First-principles data

[DD-RSH-CAM] ordered Mg0.25Zn0.75Se (P-43m, #215), nickel-on-magnesium substitution (Ni_Mg), alloy with ordered site occupancies: distance from the Ni atom to its nearest neighbour, Se (charge 0) = 2.47 Å, displacement of the Ni atom from the lattice site (charge 0) = 0.09 Å